1. KCa(NH2)3 (P21/c, No. 14): DFT-r2SCAN formation energy -0.59 eV/atom
2. C28H40N4O4 (P-1, No. 2): r2SCAN+rVV10 formation energy -0.20 eV/atom
3. TlCaMoCl6 (P-31c, No. 163): r2SCAN+U+rVV10 formation energy -1.74 eV/atom
4. 6H-Ba3LuRu2O9: DFT-r2SCAN formation energy -2.53 eV/atom
5. ordered Sr0.5Ca0.5Pd5 (Pmmm, No. 47): DFT-r2SCAN formation energy -0.38 eV/atom
6. Cs2BaNpF8 (I-4m2, No. 119): DFT-r2SCAN formation energy -3.74 eV/atom
7. BaBiSe3 (P212121, No. 19): r2SCAN+rVV10 formation energy -1.23 eV/atom
8. BaCd2F6 (P-31m, No. 162): DFT-r2SCAN formation energy -2.99 eV/atom
9. Mg2Rh5GeSi2 (P4/mbm, No. 127): DFT-r2SCAN formation energy -0.74 eV/atom
10. K2UNp2Se6 (C2/m, No. 12): r2SCAN+rVV10 formation energy -1.72 eV/atom
11. AgAuP4 (Cmmm, No. 65): DFT-r2SCAN formation energy -0.04 eV/atom
12. Nb3SbTe3 (P63/m, No. 176): r2SCAN+rVV10 formation energy -0.50 eV/atom